crystal & system & functional & remark & ΔE‡ for the hop into a neighboring Ru vacancy [eV] \\
\hline
W substituting for Ru in amorphous Ru$_{72}$B$_{28}$ & mean over sites & RPBE on r2SCAN geometries & not checked against measurements; a learned potential made the glass; other atoms move most in some hops; sites were chosen for an easy hop of the host's atom & 0.72 \\
Zr substituting for Ru in amorphous Ru$_{50}$Ta$_{50}$ & mean over sites & PBEsol on r2SCAN geometries & not checked against measurements; a learned potential made the glass; only 2 sites gave a value; sites were chosen for an easy hop of the host's atom & 0.12 \\
Mo substituting for Ru in amorphous Ru$_{70}$Ta$_{30}$ & mean over sites & r²SCAN & not checked against measurements; a learned potential made the glass; sites were chosen for an easy hop of the host's atom & 0.41 \\